First-principles data

formula & symmetry & case & method & net moment [μB/atom] \\
\hline
Bi2RuFeO6 & R3 & +0.8% uniaxial strain along [0001] & PBEsol & 0.39 \\
Li2CrO2 & P-3m1 & - & vdW-DF & 0.80 \\
Mn2Se3O8 & C2/c & - & PBE+U & 0.00 \\
VNbC2 & P-6m2 & - & WC & 0.14 \\